Computed values

Compound & Space group & Case & Theory & Result \\
\hline
Ag1 Cl6 Ta1 & R-3 & at 1.5 GPa & PET-OMAD-S (machine-learned potential) & lowest optical phonon at the zone centre (negative if imaginary) 54.44 cm⁻¹ \\
As1 Nb1 Zr1 & I4/mmm & +1.6% biaxial (001) strain at constant perpendicular cell length & r2SCAN meta-GGA & lowest optical phonon at the zone centre (negative if imaginary) 105.5 cm⁻¹ \\
EuGe2-type BaSi$_{2}$ & - & uniaxial strain ε = -2.4% along [0001] & PET-OMat-S (machine-learned potential) & lowest optical phonon at the zone centre (negative if imaginary) 74.09 cm⁻¹ \\
Heusler ScCu$_{2}$Al & - & - & r2SCAN meta-GGA & lowest optical phonon at the zone centre (negative if imaginary) 119.7 cm⁻¹; electron-phonon coupling constant λ 0.302; electrons' mean free path at 300 K 10.19 nm \\
Al2 As1 Bi3 Ga1 In1 & Pm & in the unit cell of InAl$_{2}$GaAsSb$_{3}$ & PET-MAD-S 1.6 (machine-learned potential) & lowest optical phonon at the zone centre (negative if imaginary) 17.57 cm⁻¹ \\
ordered Ga$_{0.5}$Al$_{0.5}$P$_{0.75}$As$_{0.25}$ & P3m1 & - & DFT (PBEsol) & lowest optical phonon at the zone centre (negative if imaginary) 54.61 cm⁻¹ \\
Hg3SSeTe & Imm2 & - & Stillinger-Weber (force field) & lowest optical phonon at the zone centre (negative if imaginary) 49.52 cm⁻¹ \\
P1 S2 Se1 Zn1 & C2/m & - & HSE06+D3 & lowest optical phonon at the zone centre (negative if imaginary) 52.51 cm⁻¹ \\